Task: estimate the transition-state theory on optB88-vdW//r2SCAN+rVV10 (no better than guessing on published processes) result for the initial uptake of SnCl4 with no inhibitor on clean Ge(100)-p(2×2) with buckled dimers vs. amorphous SiO<sub>2</sub> with 4.1 OH/nm² (10 Pa precursor partial pressure) (remark: r2SCAN+rVV10 missed its lab check on sticking probabilities; first steps on ideal surfaces, not a film's selectivity; one patch of a glass that a learned potential made; the slab has a lower form; this approach missed its lab check on selectivity; uptake on SiO2 may be too low; uptake on bare Ge may be too high).
Answer: Δlog₁₀(uptake rate) at 250 °C (bare Ge minus SiO<sub>2</sub>) 4.2, Δlog₁₀(uptake rate) at 400 °C (bare Ge minus SiO<sub>2</sub>) 4.3 and Δlog₁₀(uptake rate) at 550 °C (bare Ge minus SiO<sub>2</sub>) 4.2